Within r²SCAN, RuIrO4 [#109] is found to have an E_form of -1.1 eV atom⁻¹.
Within HSE06, the (010) Cu2GeS2Se surface [#44] (22.4 Å slab) is found to have a conduction band minimum below the vacuum level of 4.4 eV.
Within MACE-MPA-0 (machine-learned potential), Er2Zr2O7 [#12] is found to have a mean atomic volume of 17 Å^3/atom.
Within rev-vdW-DF2, the (010) surface of TiWB2 [Pmc21] (13.4 Å film) is found to have an E_vac − E_F of 4.7 eV.
The Hf_Zr defect in ZrTiIr [#12] (on 1 of 12 sublattice sites) was studied in HSE06, where its N(E) within ~0.4 eV of E_F equals 0.547 states/eV per atom.
Within HSE06, a nanosheet of HfMoSn2Se8 [#12] (1L) (remark: not the ground state) is found to have a magnetic moment per atom of 0.2 μB per atom.
Cu7In [#225] was studied in PBEsol, where its N(E) within ~0.4 eV of E_F equals 0.274 states/eV per atom.
Within PBEsol, the (10-10) surface of KGdTe2 [R-3m] (7.7 Å film) is found to have an average nearest-neighbor distance ⟨d_NN⟩ of 3.053 angstrom, a film thickness (nucleus to nucleus) of 8.873 angstrom and a shortest interatomic distance d_min of 2.797 angstrom.
Within r²SCAN, Zr8C4N [#166] is found to have a mean atomic volume of 16 Å^3/atom.
Within r²SCAN, the (010) surface of La2MnNiO6 [P21/c] (5.4 Å film) is found to have a magnetic moment per atom of 0.5 μB per atom.
Experimentally, ZrSiO4 (phase not stated) has a band gap of 6.5 eV. Within r²SCAN, reidite (ZrSiO4) [I41/a] is found to have a calculated widest band gap in the vicinity of the Fermi level of 4.749 eV and a calculated HOMO-LUMO energy gap ΔE_HL of 4.749 eV.
Within HISS+SOC, the (100) Sc2As surface [#129] (11.8 Å slab) is found to have an E_vac − E_F of 3.5 eV.
the (001) YTiF6 surface [#225] (4.1 Å slab) was studied in r²SCAN, where its average nearest-neighbor distance ⟨d_NN⟩ equals 1.977 angstrom, its film thickness (nucleus to nucleus) equals 3.670 angstrom and its shortest interatomic distance d_min equals 1.835 angstrom.
the (100) Cu2AlBS4 surface [#82] (5.1 Å slab) was studied in PBEsol (remark: doubtful: the cells may differ in a second way, such as a distortion that only some of them made, so their differences needn't come from the stated change), where its calculated energy gap equals 0.9 eV.
The S_I defect (1-fold site) in TeI4 (tellurium tetraiodide) [#2] (on 1 of 24 sublattice sites) was studied in rVV10, where its unit cell dimension a equals 7.059 angstrom, its cell parameter along the b axis equals 7.196 angstrom, its c-axis lattice parameter equals 8.453 angstrom, its average distance from the dopant site to its nearest neighbor equals 2.261 angstrom and its change in average atomic volume equals -2.150 %.
The Cr_Mo defect in cubic BaMoO3 (on 1 of 8 sublattice sites) was studied in PBEsol (remark: doubtful), where its M_tot per cell equals 3.125 μ_B.
The Li_Ga defect in LaScGa2 [#123] (25% Li substitution) was studied in LDA, where its N(E) within ~0.4 eV of E_F equals 0.737 states/eV per atom.
The V_Ba[0] defect (16-fold site) in Ba5Al6 [#187] (33-atom supercell) was studied in r²SCAN, where its mean outward relaxation of the nearest neighbours around the defect equals -0.007 angstrom and its largest host-atom relaxation distance equals 0.371 angstrom.
As measured, undoped Cu2CdSnSe4 (tetragonal, I-42m) has a band gap of 0.89 eV. Within mBJ, the P_Cu defect in stannite copper cadmium tin selenide (25% P substitution) (remark: doubtful) is found to have a calculated widest band gap in the vicinity of the Fermi level of 0.516 eV.
the (11-20) RuIrPd surface [#156] (5.4 Å slab) was studied in HSE06, where its E_vac − E_F equals 4.9 eV.
Within r²SCAN+D3(BJ), a sheet of SiTe [C2] (2 layers) is found to have an ionization potential (IP) of 4.3 eV.
Within HSE06, the (110) surface of Ta3W5 [P4/mmm] (6.8 Å film) is found to have a calculated energy gap of 0.0 eV.
Within vdW-DF-cx, Cd5HgTe6 [#157] (remark: doubtful: it includes the strain energy of another functional's geometry) is found to have a mixing energy relative to HgTe and CdTe in the P63mc structure of 1.729 meV per atom.
Within HSE06, the (100) surface of CdZn4O5 [I-4] (7.3 Å film) is found to have an ionization potential (IP) of 6.8 eV.